Computed values

Calculations on ZrTaTi2Si4 [Pmmm] with PET-OMat-S (machine-learned potential) yield a volume of 15.9 Å³/atom.